Crystal	Symmetry	Case	Method	Mean density of states in a window of roughly ±0.2 eV centred on EF [states/eV per atom]
(11-20)-oriented CrMo2N4V surface	P3m1	4.2 Å thin film	LDA	0.661
(110)-oriented AlAu2 surface	Fm-3m	8.5 Å thin film	rev-vdW-DF2	0.354
La3B2N4	Immm	(100) surface, 3.6 Å film	PBEsol	0.508
ScGe	I41/amd	(001) surface, 10.0 Å film	AM05	0.768